Formula	Case	Theory	Remark	Anharmonic wavenumber (Morse estimate) [cm-1]
β-Si3N4(0001) with 6.0 NH2 and 6.0 NH per nm²	band of the free N-H stretch of hydrogen-bonded NH2 bonded to Si (the higher in wavenumber of 2 such; one mode per cell) at the reacting site after the step N-HfCl(NH2)2* + NH3 → N-Hf(NH2)3* + HCl (earlier: HfCl4 binds at N-H and loses Cl as HCl, then NH3 replaces the grafted group's Cl with NH2, releasing HCl (twice)), 1.5 nm² cell	r2SCAN+rVV10	such values missed their lab check in r2SCAN+rVV10; the product may have lower forms; rough for a hydrogen-bonded group	3398